First-principles data

AlN, Os_{Al}, charge +2, spin 1/2, about Cs symmetry, nucleus: N with 3 Al at 1.95 to 1.96 Å and 1 Os at 2.01 Å, 2.01 Å from the atom with the most spin by hybrid DFT (HSE06) → principal ¹⁴N hyperfine value (smallest in size) -3.31 MHz, principal ¹⁴N hyperfine value (middle in size) -4.55 MHz, principal ¹⁴N hyperfine value (largest in size) 7.02 MHz, core-polarization part of the isotropic ¹⁴N hyperfine coupling -2.48 MHz